Task: estimate the r2SCAN result for TaW3S4Se4 (P3m1, #156) (uniaxially strained by -1% along [1-100]).
Answer: density of states within about 0.4 eV of the Fermi level 0.186 states/eV per atom

Q: What does r²SCAN+D3(BJ) give for In3Na5O4 (Pmm2) (+0.5% uniaxial strain along [010]) (remark: doubtful)?
A: The density of states within about 0.4 eV of the Fermi level is 0.117 states/eV per atom.